Computed values

MACE-MPA-0 (machine-learned potential) run on Mg2HfO4 (C2/m), (100) face, 15.8 Å film finished: surface energy = 0.7 J/m²
DFT (LDA) run on ScZrCu4Ga2 (P-6m2), (11-20) face, 10.4 Å film (remark: doubtful: it includes the strain energy of another functional's geometry) finished: surface energy = 2.0 J/m²
hybrid DFT (HSE06) run on Ti5Te4 (I4/m), (101) face, 10.3 Å film (remark: doubtful: it includes the strain energy of another functional's geometry) finished: surface energy = 1.1 J/m²
HSE03 run on MnCo5 (P4/mmm), (110) face, 6.9 Å film (remark: doubtful: it includes the strain energy of another functional's geometry) finished: surface energy = 1.0 J/m²
PET-OMat-S (machine-learned potential) run on Ru2CoCuAl4 (P4mm), (110) face, 10.5 Å film finished: surface energy = 1.8 J/m²
MACE-MPA-0 (machine-learned potential) run on W2Si (Fddd), (010) face, 4.2 Å film finished: surface energy = 2.2 J/m²
MEAM (force field) run on Co2Fe (I4/mcm), (101) face, 8.6 Å film finished: surface energy = 1.0 J/m²
DFT (r2SCAN) run on BaMgAuAg (R3m), (11-20) face, 9.5 Å film finished: surface energy = 0.7 J/m²
DFT (r2SCAN) run on SnS2 (I-42d), (110) surface, 8.1 Å film finished: surface energy = 0.6 J/m²
DFT (PBEsol) run on Co2PdNi (P-6m2), (11-20) face, 3.8 Å film finished: surface energy = 2.4 J/m²
DFT (r2SCAN) run on AcZnAsO (P4/nmm), (101) face, 3.8 Å film finished: surface energy = 0.7 J/m²
MEAM (force field) run on CrCo2 (Cmcm), (001) face, 5.9 Å film finished: surface energy = 1.8 J/m²
DFT (PBEsol) run on LiScPdSn (F-43m), (110) surface, 11.4 Å film finished: surface energy = 1.3 J/m²
BEEF-vdW run on BaAu2VSe4 (I222), (001) surface, 8.3 Å film (remark: doubtful: it includes the strain energy of another functional's geometry) finished: surface energy = 0.2 J/m²
DFT (PBEsol) run on CoCuInBi (Pmc21), (010) face, 5.5 Å film finished: surface energy = 0.5 J/m²
DFT (PBEsol) run on PtPdZn4 (C2/m), (100) face, 4.1 Å film finished: surface energy = 1.2 J/m²
hybrid DFT (HSE06) run on Ti5Zn4Al (P4/mmm), (110) face, 5.9 Å film (remark: doubtful: it includes the strain energy of another functional's geometry) finished: surface energy = 1.8 J/m²
DFT (LDA) run on UIrSn (P-62m), (10-10) surface, 18.9 Å film (remark: doubtful: it includes the strain energy of another functional's geometry) finished: surface energy = 1.7 J/m²
DFT (r2SCAN) run on MgRh2Ni (I-4m2), (100) face, 3.7 Å film finished: surface energy = 1.7 J/m²
DFT (LDA) run on body-centered tetragonal elemental gallium, (101) face, 9.5 Å film finished: surface energy = 0.6 J/m²; vs experimental value: Ga (Cmce): mean surface energy = 0.77 J/m² (293 K)
hybrid DFT (HSE06) run on Pd2NiSb6 (P-31m), (11-20) surface, 13.2 Å film (remark: doubtful: it includes the strain energy of another functional's geometry) finished: surface energy = 0.7 J/m²
PET-OMAD-S (machine-learned potential) run on SrPtWO6 (P312), (11-20) face, 10.5 Å film finished: surface energy = 1.0 J/m²
r2SCAN+rVV10 run on Ni6Zn2C (Fm-3m), (111) face, 16.6 Å film finished: surface energy = 2.5 J/m²
SevenNet-l3i5 (machine-learned potential) run on In5Sn (R32), (10-10) face, 6.6 Å film finished: surface energy = 0.3 J/m²